We ran r²SCAN+rVV10 on Ba4Ag3Zn (Pmm2) and found that its magnetic moment per atom is 0.0 Bohr magnetons per atom.
We ran GGA-PBEsol on orthorhombic Ti$_{3}$Sn and found that its shear modulus G is 45 GPa and its elastic modulus (E) is 122 GPa.
When Ca$_{9}$Sn$_{3}$O$_{2}$ (P-3m1) is calculated with r²SCAN, the magnetic moment per atom is 0.0 Bohr magnetons per atom.
When CeSCl (Pbca) is calculated with HSE06+D3 (remark: the magnetic order is undecided), the largest local moment is 0.98 μ_B, the magnetisation μ$_{0M}$ is 0.15 T and the energy advantage of parallel spin alignment over the best alternative arrangement is 0.0 meV per magnetic atom.
When Sc$_{2}$SiS (I4$_{1}$/amd) (temperature: 300, grain: 20, mass of: Si, mass: 128.0) is calculated with Boltzmann equation in r²SCAN+rVV10, with Si's mass set to 128 (remark: without scattering by electrons; metallic, and in good metals electrons carry most of the heat; the lattice part leaves out scattering by electrons, so may be too high), the r2SCAN lattice thermal conductivity κ$_{lat}$ in the b direction at room temperature from the Boltzmann transport equation with one element's mass altered is 25.63 W m-1 K-1, the κ$_{ph}$ ∥ c (300 K, phonon BTE, DFT-r2SCAN, modified mass for one element) is 11.97 W m-1 K-1 and the mean phonon thermal conductivity κ$_{ph}$ for 20 nm grains at room temperature from the Boltzmann transport equation with r2SCAN force constants and an altered mass for one atomic species is 5.77 W m-1 K-1.
When Ti3MnCo4 (Im-3m) is calculated with r²SCAN, the bulk modulus is 164 GPa.
We ran r²SCAN on CaZn$_{2}$F$_{6}$ (P-31m) and found that its magnetic moment per atom is 0.0 Bohr magnetons per atom.
When the Sr$_{3}$ZnIn (001) surface (P2$_{1}$/m) is calculated with r²SCAN, the work function φ is 2.5 eV.
When NdTm3S6 (P21/m) is calculated with r²SCAN, the density ρ is 6.12 g/cc and the signed distance to the hull of all other phases (positive above) is -9 meV/atom.
When TiTaN (P4/nmm) is calculated with r²SCAN, the width of the spectral range with hyperbolic behavior is 0.00 eV, the chroma √(a*² + b*²) is 14, the lightness index L* is 79.9, the colour coordinate a* is 4, the b* component in CIE L*a*b* color space is 13 and the minimum ħω_p over polarizations is 2.70 eV.
We ran r²SCAN+rVV10 on AuGeTe (P3m1) and found that its density ρ is 9.82 g/cc, its signed distance to the hull of all other phases (positive above) is 86 meV/atom, its crystal binding energy relative to isolated atoms is 3.40 eV/atom and its density of states at the Fermi level is 0.38 per eV per atom.
We ran HSE06 on Zn$_{4}$OS$_{3}$ (P-43m) and found that its BTE-calculated a-axis lattice thermal conductivity κ$_{L}$ at room temperature at the HSE06 level is 21.01 W m-1 K-1, its phononic thermal conductivity κ$_{ph}$ parallel to the crystallographic b axis at room temperature from the BTE at the HSE06 level is 21.01 W m-1 K-1, its component of the lattice thermal conductivity tensor along c at room temperature (DFT-HSE06, BTE) is 21.01 W m-1 K-1, its HSE06 BTE mean free path Λ$_{50}$ at 50% thermal conductivity accumulation at room temperature is 241.7 nm, its average isotopically pure lattice thermal conductivity at room temperature (BTE, HSE06) is 21.86 W m-1 K-1 and its relative contribution of four-phonon processes to the scattering of heat-carrying modes at room temperature, from the Boltzmann transport equation with HSE06 is 15.8 %.
We ran r²SCAN on ordered Ga$_{0.5}$Al$_{0.5}$Sb (P-4m2) (temperature: 300, grain: 20) and found that its c-axis κ$_{lat}$ at room temperature from first-principles Boltzmann transport (r²SCAN) is 40.58 W m-1 K-1.
When Sr4BiNTe (I4mm) (temperature: 600, carriers: holes, doping: 19) is calculated with r²SCAN, the AMSET peak σS² along the most favorable axis divided by σS² along the least favorable axis at equal p-type doping and 600 K is 2.8, the peak p-type ZT at 600 K with an assumed lattice thermal conductivity is 0.16, the deformation potential constant for holes is 1.6 eV and the ε$_{∞}$ used in AMSET is 7.2.
When K2CoV2O7 (P-421m) is calculated with r²SCAN+U (remark: without LO-TO splitting), the highest phonon wavenumber at q = 0 (without LO–TO splitting) is 936 cm-1.
We ran HSE06 with spin-orbit coupling where it matters, at 300 K on Ba2SmInSe5 (Cmc21) (remark: without spin-orbit coupling) and found that its conduction-band DOS effective mass from HSE06 is 0.26 m0.